* α-cristobalite SiO2(101) surface with 4.9 single silanol groups per nm², Br atom (bonded to Zr; one of 4 alike) of intact adsorbed ZrBr4, coverage 0.61 per nm²: r2SCAN+rVV10 bond length Br-Zr 2.54 Å, height above the adsorbate-free surface's top heavy atom 0.9 Å